Computed values

| Formula | Space group | Case | Method | Magnetic ions' share of the states at the poorer edge of the gap by DMFT, taken as 0 if there is no gap or a wide band sets it [%] |
|---|---|---|---|---|
| TiGa<sub>2</sub> | #141 | u: 5.1, double counting: fixed, bands: pbesol, kelvin: 600 | PBEsol+DMFT at 600 K with U = 5.1 eV and a fixed double counting | 0.00 |
| Mn2GaC MAX phase | P63/mmc | - | r2SCAN+DMFT at 600 K with a fixed double counting | 0.00 |